Calculated properties

VNbO5 (Cm)
functional: DFT-r2SCAN
unit cell dimension a: 12.28 Å
b lattice parameter: 3.703 Å
cell parameter along the c axis: 4.036 Å
mass density: 4.052 g/cm^3
mean distance to the closest neighbouring atom: 1.760 Å
∠(a, c) of the conventional cell: 90.77 deg